Within DFT-r2SCAN, Rb3TlZn2F8 (P-3m1) is found to have a formation energy of -2.59 eV atom⁻¹.

Within DFT-r2SCAN, MgHf₂Zn₂ (P4/mbm) is found to have a spectral extent of optical hyperbolicity of 0.00 eV and an avg. Im ε_inter for λ from 800 to 2500 nm of 34.

ZrV₄Ru₅ (P4/mmm) was studied in DFT-r2SCAN, where its zirconium 4d occupation number per atom equals 3.1, its band center ε_4d − EF of occupied Zr states equals -1.99 eV, its vanadium 3d occupation number per atom equals 3.8, its band center ε_3d − EF of occupied V states equals -2.87 eV, its ruthenium 4d occupation number per atom equals 7.3 and its band center ε_4d − EF of occupied Ru states equals -3.35 eV.

RbTl₂NpF₈ (I4̄m2) was studied in r²SCAN shifted to the HSE06 gap, where its real part of the refractive index at 589 nm with the electric field perpendicular to c equals 1.86 and its refractive index along the c axis at 589 nm equals 1.83.